Calculated properties

Rh2Pd (P-3m1), (0001) surface, 13.2 Å film / WC / DOS within ~0.2 eV of E<sub>F</sub> 1.932 states/eV per atom
tetragonal LuCuAs<sub>2</sub> (P4/nmm), (100) facet, 9.5 Å thick / DFT-HSE06 / DOS within ~0.2 eV of E<sub>F</sub> 0.265 states/eV per atom
ScAlGe, (100) film, ca. 8 Å thick, in the ordered crystal's own setting / SCAN+rVV10 / DOS within ~0.2 eV of E<sub>F</sub> 0.457 states/eV per atom
tetragonal Ba<sub>2</sub>Mn<sub>3</sub>As<sub>2</sub>O<sub>2</sub> (I4/mmm) / TM (remark: not the ground state) / DOS within ~0.2 eV of E<sub>F</sub> 0.519 states/eV per atom / DOS spin polarization near E<sub>F</sub> -13.38 % / largest on-site spin moment 3.497 μB
MoRu<sub>2</sub>, (0001) film, roughly 13 Å in thickness, outermost Ru sites occupied by Co / WC / DOS within ~0.2 eV of E<sub>F</sub> 1.132 states/eV per atom / DOS spin polarization near E<sub>F</sub> -16.27 % / largest on-site spin moment 0.813 μB
Au4GaSnSb2 (I4/mmm), (100) surface, 5.6 Å film / DFT-PBEsol (remark: doubtful) / DOS within ~0.2 eV of E<sub>F</sub> 0.543 states/eV per atom
monoclinic PdAu<sub>2</sub>Zn<sub>6</sub> (C2/m), (100) facet, 12.5 Å thick / DFT-PBEsol / DOS within ~0.2 eV of E<sub>F</sub> 0.331 states/eV per atom
orthorhombic LaCo<sub>2</sub>Zn<sub>5</sub> (Immm), (010) facet, 10.8 Å thick / HSE12s / DOS within ~0.2 eV of E<sub>F</sub> 0.408 states/eV per atom
monoclinic HfZrS<sub>2</sub>Te<sub>2</sub> (C2/m), sheet, 3L / optB88-vdW / DOS within ~0.2 eV of E<sub>F</sub> 0.140 states/eV per atom
BaAgGa3 (I4mm) / HSEsol / DOS within ~0.2 eV of E<sub>F</sub> 0.360 states/eV per atom
trigonal Zn<sub>2</sub>Al<sub>3</sub> (P-3m1) / DFT-HSE06 / DOS within ~0.2 eV of E<sub>F</sub> 0.328 states/eV per atom
tetragonal RhPt<sub>2</sub>Al<sub>3</sub> (P4/mmm), (110) facet, 8.2 Å thick / DFT-r2SCAN / DOS within ~0.2 eV of E<sub>F</sub> 0.339 states/eV per atom
tetragonal CrRu<sub>2</sub>Zn (P4/mmm) / MVS / DOS within ~0.2 eV of E<sub>F</sub> 0.907 states/eV per atom / average band velocity magnitude at E<sub>F</sub> 2.960 10⁵ m/s
rhombohedral Co<sub>3</sub>Sn<sub>4</sub> (R-3m), (10-11) facet, 10.3 Å thick / DFT-PBEsol / DOS within ~0.2 eV of E<sub>F</sub> 0.953 states/eV per atom
orthorhombic TiAl<sub>5</sub> (Cmmm) / BEEF-vdW / DOS within ~0.2 eV of E<sub>F</sub> 0.662 states/eV per atom
orthorhombic SrAgZn<sub>2</sub>In (Imm2), (100) facet, 6.5 Å thick / r²SCAN+SOC / DOS within ~0.2 eV of E<sub>F</sub> 0.476 states/eV per atom
tetragonal La<sub>2</sub>Rh<sub>2</sub>In (P4/mbm), (100) facet, 11.4 Å thick / DFT-r2SCAN / DOS within ~0.2 eV of E<sub>F</sub> 0.562 states/eV per atom
NiS2 (Pnnm), (100) surface, 9.0 Å film / SOGGA / DOS within ~0.2 eV of E<sub>F</sub> 0.752 states/eV per atom
PdZnIn4 (P4/mmm) / EV93 / DOS within ~0.2 eV of E<sub>F</sub> 0.352 states/eV per atom
rhombohedral Co<sub>3</sub>PtPd (R3m) / DFT (LDA) / DOS within ~0.2 eV of E<sub>F</sub> 1.050 states/eV per atom / DOS spin polarization near E<sub>F</sub> -67.01 % / largest on-site spin moment 1.811 μB
SrMg<sub>2</sub>Ag<sub>4</sub>, (100) film, about 11 Å thick, orientation given in the ordered crystal's axes, with gold in place of the outermost silver / DFT-HSE06 (remark: doubtful) / DOS within ~0.2 eV of E<sub>F</sub> 0.384 states/eV per atom
tetragonal vanadium monoxide (P4/nmm), (100) facet, 4.2 Å thick / HISS / DOS within ~0.2 eV of E<sub>F</sub> 0.166 states/eV per atom
MnFe2Pt2Ni (P4/mmm) / vdW-DF2 (remark: not the ground state) / DOS within ~0.2 eV of E<sub>F</sub> 0.796 states/eV per atom / DOS spin polarization near E<sub>F</sub> -48.09 % / largest on-site spin moment 3.615 μB
trigonal SrAl<sub>2</sub>H<sub>2</sub> (P-3m1) / DFT-PBEsol / DOS within ~0.2 eV of E<sub>F</sub> 0.057 states/eV per atom
tetragonal HfPd<sub>5</sub>In<sub>4</sub> (P4/mmm), (110) facet, 9.4 Å thick / BEEF-vdW (remark: doubtful) / DOS within ~0.2 eV of E<sub>F</sub> 0.433 states/eV per atom
tetragonal tantalum dioxide (I4<sub>1</sub>/a), (110) facet, 10.2 Å thick / DFT-r2SCAN / DOS within ~0.2 eV of E<sub>F</sub> 0.225 states/eV per atom
trigonal PdNiIn<sub>3</sub> (P-3m1), (11-20) facet, 6.7 Å thick / DFT-HSE06 (remark: doubtful) / DOS within ~0.2 eV of E<sub>F</sub> 0.358 states/eV per atom
tetragonal U<sub>2</sub>Ni<sub>2</sub>Sn (P4/mbm) / PBEsol+SOC / DOS within ~0.2 eV of E<sub>F</sub> 2.047 states/eV per atom / largest on-site spin moment 0.673 μB / largest single-atom μ<sub>orb</sub> (magnitude) 0.482 μB
tetragonal HfRhNiZn (I-4m2), (100) facet, 10.1 Å thick / DFT-PBEsol / DOS within ~0.2 eV of E<sub>F</sub> 0.552 states/eV per atom
monoclinic Zr<sub>2</sub>MoN<sub>3</sub> (C2/m), (100) facet, 11.4 Å thick / DFT-r2SCAN / DOS within ~0.2 eV of E<sub>F</sub> 0.356 states/eV per atom
tetragonal ordered Hf<sub>0.5</sub>Zr<sub>0.5</sub>Ag (P4mm), (110) facet, 9.7 Å thick / v2-sregTM / DOS within ~0.2 eV of E<sub>F</sub> 0.716 states/eV per atom
tetragonal WMo<sub>4</sub>Si<sub>3</sub> (I4/mcm), (101) facet, 4.4 Å thick / r²SCAN+SOC / DOS within ~0.2 eV of E<sub>F</sub> 0.748 states/eV per atom